r2SCAN+rVV10 predicts that Nd3 Pt3 Sb4 in I-43d has an average volume per atom of 24.2 Å3/atom.

DFT-r2SCAN gives Bi1 Cu2 Na1 O4 in P4/nmm an average volume per atom of 12.5 Å3/atom.

r2SCAN+rVV10 predicts that F3 Fr1 O1 V1 in P4bm has an average volume per atom of 16.4 Å3/atom.

r2SCAN+rVV10 gives Sb2Se2S in R-3m an average volume per atom of 26.2 Å3/atom.

DFT-r2SCAN predicts that Al1 Mg1 Pd2 in Fm-3m has an average volume per atom of 14.8 Å3/atom.

DFT-r2SCAN gives La4 O5 in P-3m1 an average volume per atom of 19.6 Å3/atom.

r2SCAN+rVV10 gives PbZn2SnO6 in R3 an average volume per atom of 11.7 Å3/atom.

DFT-PBE gives Al3 C2 N3 in Cm an average volume per atom of 10.3 Å3/atom.